First-principles data

When antipolar orthorhombic (Pbca) ZrO2 with Ga on 3.12% of the cation sites and V on 3.12% of the cation sites (stress-free, one quasi-random Zr30GaVO64 cell) is calculated with r2SCAN+rVV10, the effective coordination number of Ga is 5.7, the mean bond length of Ga is 2.038 Å, the effective coordination number of Zr is 6.8, the mean bond length of Zr is 2.146 Å, the effective coordination number of V is 5.0 and the mean bond length of V is 1.904 Å.

When Zn-Ge codoped zincblende GaN with 8.33% and 8.33% of the cations replaced, respectively (unstressed, disorder represented by a single Ga₄₀Zn₄Ge₄N₄₈ quasirandom cell) is calculated with r2SCAN+rVV10, the effective coordination number of Ga is 4.0, the mean bond length of Ga is 1.942 Å, the effective coordination number of Ge is 4.0, the mean bond length of Ge is 1.877 Å, the effective coordination number of Zn is 4.0 and the mean bond length of Zn is 2.012 Å.

We ran r2SCAN+rVV10 on Mg-Sn codoped zincblende GaN with 12.5% and 12.5% of the cations replaced, respectively (unstressed, disorder represented by a single Ga₃₆Mg₆Sn₆N₄₈ quasirandom cell) and found that its effective coordination number of Ga is 4.0, its mean bond length of Ga is 1.952 Å, its effective coordination number of Sn is 4.0, its mean bond length of Sn is 2.054 Å, its effective coordination number of Mg is 4.0 and its mean bond length of Mg is 2.047 Å.

When layered hexagonal GaN alloyed with Zn and Si (8.33% and 8.33% of the cation sublattice, respectively), flat layers imposed (epitaxially strained to the (0001) plane of the wurtzite phase at -2% biaxial strain, single Ga₄₀Zn₄Si₄N₄₈ SQS) is calculated with r2SCAN+rVV10, the effective coordination number of Ga is 3.2, the mean bond length of Ga is 1.837 Å, the effective coordination number of Zn is 3.0, the mean bond length of Zn is 1.872 Å, the effective coordination number of Si is 3.3 and the mean bond length of Si is 1.706 Å.